Computed values

Formula	Space group	Method	Result
rhombohedral N1 Ti2	R-3m	r²SCAN	mean interband ε″ (800–2500 nm) 35
pyroxene CaNiGe2O6	-	HSE06	calculated Eg 4.36 eV
PbZrO4	I41md	r²SCAN	principal EFG component Vzz at the Pb site 16.2 ×10²¹ V/m²; quadrupole asymmetry parameter for lead 0.45; principal EFG component Vzz at the Zr site 7.50 ×10²¹ V/m²; quadrupole asymmetry parameter for zirconium 0.38; unsigned quadrupole coupling constant (QCC) of Zr 31.9 MHz; frequency of the uppermost Zr NQR line 9.33 MHz
monoclinic C6H18Cl4N2Pt	P2_1/c	r²SCAN+rVV10	calculated Eg (direct) 2.44 eV; calculated fundamental gap including spin–orbit effects 2.34 eV
orthorhombic Al1 Fe1 O3	Pnma	r²SCAN+U	effective hole mass parallel to b 3.7 m₀; effective mass of holes in the c direction 4.1 m₀; effective mass of holes in the a direction 6.2 m₀
MnH2Te2	C2/m	r²SCAN+rVV10	CIE L* 68; a* -9; CIELAB yellow-blue coordinate b* 11; CIELAB chroma C* 15
Mg2RhSi2	C2/m	r²SCAN	mean interband ε″ (800–2500 nm) 32
monoclinic Hf4 In5 Pd2	P2/m	r²SCAN	mean Bader basin volume V_Bader of Hf 16.2 Å³; mean Bader basin volume V_Bader of Pd 20.8 Å³; mean Bader basin volume V_Bader of In 24.7 Å³
tetragonal Ni2 Si2 Tm1	I4/mmm	r²SCAN	Tm-5d N(EF) per eV per Tm atom 0.65; Ni-3d N(EF) per eV per Ni atom 0.72; Si-3p N(EF) per eV per Si atom 0.32
trigonal As1 Cl6 Cs1 Mg1	P312	r²SCAN+rVV10 shifted to the HSE06 gap	photon energy hν at the 1 per micron onset of direct absorption 4.59 eV; calculated absorption onset relative to the band gap 0.05 eV; photon energy hν at the 10 per micron onset of direct absorption 4.60 eV; α at 589 nm (direct transitions only) 0.00 per μm; limiting efficiency of a 0.5-micrometre-thick solar cell based on the direct absorption spectrum 0.0 %
YAmV2O8	I-4m2	HSE06	calculated Eg 2.88 eV
tetragonal Ca1 Cl6 Sr2	P4_2/mnm	r²SCAN+rVV10	mean Bader charge on strontium atoms 1.64 e; mean Bader charge on calcium atoms 1.62 e; mean Bader charge on chlorine atoms -0.82 e
cubic Hf1 Ir1 Ni4	F-43m	r²SCAN	bulk elastic modulus 235 GPa
rhombohedral Br8 In1 K3 Tl4	R-3m	HSE06	calculated Eg 2.66 eV
orthorhombic Au2 Cu4 Ga1	Cmmm	r²SCAN	principal EFG component Vzz at the Ga site -5.63 ×10²¹ V/m²; quadrupole asymmetry parameter for gallium 0.04; unsigned quadrupole coupling constant (QCC) of Ga 23.3 MHz; frequency of the uppermost Ga NQR line 11.6 MHz
trigonal Br6 Rb1 Sb1 Zn1	P312	r²SCAN+rVV10 shifted to the HSE06 gap	photon energy hν at the 1 per micron onset of direct absorption 3.72 eV; calculated absorption onset relative to the band gap 0.00 eV; photon energy hν at the 10 per micron onset of direct absorption 3.83 eV; α at 589 nm (direct transitions only) 0.00 per μm; limiting efficiency of a 0.5-micrometre-thick solar cell based on the direct absorption spectrum 0.5 %